Calculated properties

ωB97X-D3(BJ) gives gaseous Al(MeCp)Me⁻ (singlet, rearranged, anion of: methyl(methylcyclopentadienyl)aluminium) a shortest Al-C distance of 2.062 Å. PBE0-D3(BJ) predicts that gaseous Al(C2H5)2(EtCp) has a shortest Al-C distance (centre to ligand) of 1.983 Å, a longest Al-C distance (centre to ligand) of 2.349 Å, an intrinsic atomic orbital charge on the central Al of 1.10 e and a Bader charge on the central Al of 2.31 e. ωB97X-D3(BJ) predicts that gaseous AlMe2(OH)⁺ (doublet, cation of: hydroxodimethylaluminium) has a shortest Al-C distance (center to ligand) of 1.935 Å, a longest Al-C distance (center to ligand) of 2.203 Å, a Al-O distance of 1.630 Å, a C-Al-C angle of 105 degrees, a smallest C-Al-O angle of 106 degrees and a largest C-Al-O angle of 149 degrees. PBE0-D3(BJ) predicts that gaseous AlMe2Cl(CO) has a shortest Al-C distance (centre to ligand) of 1.951 Å, a longest Al-C distance (centre to ligand) of 2.231 Å, a Al-Cl distance (centre to ligand) of 2.146 Å, an intrinsic atomic orbital charge on the central Al of 0.98 e and a Bader charge on the central Al of 2.35 e. PBE0-D3(BJ) predicts that gaseous [Al(vinyl)3]2 has a shortest Al-C distance (centre to ligand) of 1.957 Å, a longest Al-C distance (centre to ligand) of 2.125 Å, an intrinsic atomic orbital charge on the central Al of 0.97 e, a Bader charge on the central Al of 2.34 e and a distance between the two central atoms of 2.613 Å. PBE0-D3(BJ) predicts that gaseous AlMe2(iPr) has a shortest Al-C distance (centre to ligand) of 1.959 Å, a longest Al-C distance (centre to ligand) of 1.976 Å, an intrinsic atomic orbital charge on the central Al of 1.15 e and a Bader charge on the central Al of 2.29 e. ωB97X-D3(BJ) predicts that gaseous AlMe2(dmae)⁺ (doublet, cation of: (2-dimethylaminoethoxo)dimethylaluminium) has a shortest Al-C distance (center to ligand) of 1.930 Å, a longest Al-C distance (center to ligand) of 2.287 Å, a Al-O distance of 1.705 Å, a Al-N distance of 1.973 Å, a C-Al-C angle of 99 degrees and a smallest C-Al-N angle of 106 degrees. ωB97X-D3(BJ) gives gaseous AlMe2(OSiH3)⁺ (doublet, cation of: dimethyl(siloxo)aluminium) a shortest Al-C distance (center to ligand) of 1.933 Å, a longest Al-C distance (center to ligand) of 2.189 Å, a Al-O distance of 1.632 Å, a C-Al-C angle of 104 degrees, a smallest C-Al-O angle of 110 degrees and a largest C-Al-O angle of 146 degrees. ωB97X-D3(BJ) gives gaseous Al(MeCp) (name: (methylcyclopentadienyl)aluminium) a shortest Al-C distance (center to ligand) of 2.317 Å and a longest Al-C distance (center to ligand) of 2.333 Å.